Computed values

We ran r²SCAN+rVV10 on Na2ScNpTe4 (P2/m) and found that its avg. Bader charge (Na) is 0.85 e, its avg. Bader charge (Sc) is 1.72 e, its avg. Bader charge (Np) is 1.66 e and its avg. Bader charge (Te) is -1.27 e.
We ran DFT (r2SCAN) on BaSrLaBiO6 (P222) and found that its avg. Bader charge (Ba) is 1.59 e, its avg. Bader charge (Sr) is 1.65 e, its avg. Bader charge (La) is 2.10 e, its avg. Bader charge (Bi) is 2.58 e and its avg. Bader charge (O) is -1.32 e.
We ran DFT (r2SCAN) on La6CoIn2N (P-1) and found that its avg. Bader charge (La) is 1.18 e, its avg. Bader charge (Co) is -1.56 e, its avg. Bader charge (In) is -1.87 e and its avg. Bader charge (N) is -1.80 e.
When Tl2MnBr2Cl2 (C2/m) is calculated with r²SCAN+U+rVV10, the avg. Bader charge (Tl) is 0.72 e, the avg. Bader charge (Mn) is 1.40 e, the avg. Bader charge (Br) is -0.70 e and the avg. Bader charge (Cl) is -0.72 e.